{"formula": "orthorhombic SrCaMgPAs", "sg": "Cmc2_1, no. 36", "case": "Si_{P} defect, 1/6 substitution", "xc": "AM05", "remark": "doubtful: the moment doesn't fit the electron count, so bands are partly filled on this k-mesh", "total magnetic moment per cell [Bohr magnetons]": 0.832, "highest spin magnetic moment among all atomic sites [Bohr magnetons]": 0.127}